Computed values

formula	symmetry	system	method	remark	formation energy [eV]
HfTi4Al2C3	R-3m, no. 166	neutral C vacancy (next to 3 Hf and 3 Ti), 40-atom cell, from the pure elements	SevenNet-0 (machine-learned potential)	-	2.39
Nb4WSe10	Cm, no. 8	neutral Se vacancy (site 6 of 10), 45-atom cell, from the pure elements	r2SCAN+rVV10	-	2.49
Hf2MnRh	P4/mmm	neutral Mn-on-Rh antisite, 32-atom cell, from the pure elements	OFR2	doubtful: it includes the strain energy of another functional's geometry	1.94
ordered Mg0.25Cd0.75Se	P3m1, no. 156	neutral Cd vacancy (site 2 of 3), 32-atom cell, from the pure elements	HSE	doubtful: it includes the strain energy of another functional's geometry	4.32
In5Al2P4Sb3	Cm, no. 8	neutral In vacancy (site 1 of 5), 42-atom cell, from the pure elements	TM	doubtful: it includes the strain energy of another functional's geometry	1.47
BiCrF6	R-3, no. 148	neutral Bi-on-Cr antisite, 32-atom cell, from the pure elements	GGA-PBEsol	-	1.42
CaIn2SnTe4	P2/m, no. 10	neutral Sn self-interstitial, 32-atom cell, from the pure elements	r2SCAN+SOC	doubtful: it includes the strain energy of another functional's geometry	1.22
Au3In4Sn2	I-4m2, no. 119	neutral Au vacancy (next to 4 In and 4 Sn), 45-atom cell, from the pure elements	PET-MAD-S 1.6 (machine-learned potential)	-	0.91